DFT results

We ran DFT-r2SCAN on the (100) surface of orthorhombic HfTiN (space group Cmmm) and found that its vacuum work function is 3.62 eV.